DFT results

formula, symmetry, method, enthalpy of formation [eV per atom]
Ti3VO6, Cc, r²SCAN, -3.0
IrPtGe₂, Pmn2₁, r²SCAN, -0.5
LiFeCrO4, Pnma, r2SCAN+U, -1.9
Mo₆N₇, Fm3̄m, r²SCAN, -0.5